Calculated properties

Cl diffusion along the Rh(111)/Ti-terminated TiN(111) coincidence interface (16:13 coincidence cell, rotation angle 13.9°, TiN strained by -0.4% and -0.4%) was studied in DFT (PBEsol) (remark: the same calculation in r2SCAN missed its lab check; an idealized interface), where its segregation energy from its most stable site in bulk Rh (negative if bound) equals -0.91 eV.

Ar transport along the coincidence interface of Rh(111) with α-Al2O3(0001), Al-terminated (3:1 coincidence cell, rotation angle 30°, Al2O3 strained by -2.2% and -2.2%) was studied in DFT (r2SCAN) (remark: this method missed its lab check; an idealized interface; the cell's two interfaces act on each other across the thin layer), where its segregation energy from its most stable site in bulk Rh (negative if bound) equals -2.82 eV.

Within DFT (PBEsol), Zn at the (114)[1-10] Σ9 STGB of fcc Rh (solute concentration per unit boundary area: 0.82 nm⁻²) (remark: the same calculation in r2SCAN missed its lab check) is found to have a segregation energy from its most stable site in bulk Rh (negative if bound) (most stable site) of -0.28 eV.